Task: estimate the r2SCAN result for orthorhombic LuTc₄Ge₂ (space group Cmmm, #65).
Answer: mean interband ε″ (800–2500 nm) 26

Q: What does r2SCAN give for orthorhombic Y₃Si₂ (space group Immm, #71)?
A: The mean interband ε″ (800–2500 nm) is 26.

Q: What does r2SCAN give for monoclinic MgRh₃Ir₂ (space group C2/m, #12)?
A: The mean interband ε″ (800–2500 nm) is 89.

Q: What does r2SCAN give for tetragonal Ba₂Zn₄AlSi₃ (space group P4̄m2, #115)?
A: The mean interband ε″ (800–2500 nm) is 19.

Q: What does r2SCAN give for TmPtSi (space group Pnma)?
A: The mean interband ε″ (800–2500 nm) is 21.

Task: estimate the r2SCAN result for tetragonal MgPd₂CuH (space group P4/mmm, #123).
Answer: mean interband ε″ (800–2500 nm) 33

Task: estimate the r2SCAN result for orthorhombic Sr₃Ni₄As₄ (space group Immm, #71).
Answer: mean interband ε″ (800–2500 nm) 20

Task: estimate the r2SCAN result for tetragonal La₅RhAg₄ (space group P4/mmm, #123).
Answer: mean interband ε″ (800–2500 nm) 28

Task: estimate the r2SCAN result for orthorhombic Sc₂NiIrIn₄ (space group Amm2, #38).
Answer: mean interband ε″ (800–2500 nm) 33

Task: estimate the r2SCAN result for PdPt3Si4 (space group Pm).
Answer: mean interband ε″ (800–2500 nm) 16

Task: estimate the r2SCAN result for tetragonal VMn₂Zn (space group P4/mmm, #123).
Answer: mean interband ε″ (800–2500 nm) 21

Q: What does r2SCAN give for tetragonal Ti₄NbRh₃ (space group P4/mmm, #123)?
A: The mean interband ε″ (800–2500 nm) is 48.